Simulation summary

| compound | space group | system | functional | remark | result |
|---|---|---|---|---|---|
| NiNbO4 | P2/c | (001) surface, 9.9 Å film | r2SCAN+rVV10 | - | E_vac − E_CBM 7.00 eV |
| SiC (silicon carbide) | I-4m2, #119 | In on the Si site (In_Si), under -1.2% of biaxial strain in the (001) plane, 1 in 16 | mBJ | doubtful: the moment doesn't fit the electron count, so bands are partly filled on this k-mesh | net spin magnetic moment per cell 0.879 Bohr magnetons; largest on-site spin moment 0.084 Bohr magnetons |